Computed values

According to AM05, rock-salt niobium(IV) carbide (+1.6% biaxial strain in the (111) plane) has an in-plane ρ0 × λ (⊥ c) of 7.318 10⁻¹⁶ Ω m², a c-axis resistivity scaling figure of merit (ρ0λ) of 6.966 10⁻¹⁶ Ω m², an E(ε) − E(0) of 9.728 meV per atom and an average in-plane normal stress (+ tensile, − compressive) of 8.942 GPa.